DFT results

1. aqueous [Nb(O₂)₂(OH)(H₂O)₃] complex, distorted dodecahedral, singlet, ligand bound by 4 O; ligand, in any protonation state: peroxide: ωB97M-V/SMD//B3LYP-D4 with no outer waters lowest Wiberg bond order from Nb to the ligand's O 0.69, highest Wiberg bond order from Nb to the ligand's O 0.76, Nb–OH Wiberg bond index 0.79, min. Nb–O(aqua) Wiberg bond order (WBO) 0.27, max. WBI(Nb–OH2) 0.31